| Crystal | Symmetry | Theory | ΔEg (smallest vertical gap minus band gap, HSE06 with SOC) [eV] | HSE06 band gap reduction due to spin-orbit coupling [eV] |
|---|---|---|---|---|
| CuSi2P3 | Cc | HSE06 with spin-orbit coupling | 0.00 | 0.00 |
| Bi1 Ca1 Cs1 | P4/nmm | HSE06 with spin-orbit coupling | 0.12 | 0.42 |